{"compound": "LiZn₂GaCd", "space_group": "#119", "method": "HISS", "remark": "doubtful: it relaxed to a cell whose proportions differ from the given one's by over 8%", "wavenumber of the lowest-lying optical phonon at the Brillouin zone centre (negative if imaginary) [cm⁻¹]": 58.25}